Calculated properties

crystal; symmetry; theory; remark; bulk modulus [GPa]
SrAgZnGa; No. 160; DFT (PBEsol); -; 47
WNb2C3; No. 8; DFT (PBEsol); -; 321
Cd4S3Te; No. 156; Stillinger-Weber (force field); -; 56
HfRuVSi2; No. 119; HISS; doubtful; 192
Y2MgAl; P4/mmm; PET-OMAD-S (machine-learned potential); -; 50
MoWPt8; No. 83; MACE-MPA-0 (machine-learned potential); -; 288
Al5P2AsSb2; No. 160; DFT (PBEsol); -; 67
MgZn2Se3; No. 8; PET-MAD-S 1.6 (machine-learned potential); -; 56
Sr2PdAuN; P4/mmm; DFT (PBEsol); -; 68
ScInPbBr6; P312; DFT (LDA); -; 23
YScAs; No. 129; PET-MAD-S 1.6 (machine-learned potential); -; 77
Zr8Si3Ge; No. 89; MACE-MPA-0 (machine-learned potential); -; 120
LaPdAgGa2; I-4m2; SevenNet-l3i5 (machine-learned potential); -; 81
SrCa2Si; No. 123; hybrid DFT (HSE06); -; 23
FePdAl2; No. 123; MACE-MPA-0 (machine-learned potential); -; 176
Y3LuZn2In2; No. 115; DFT (PBEsol); -; 68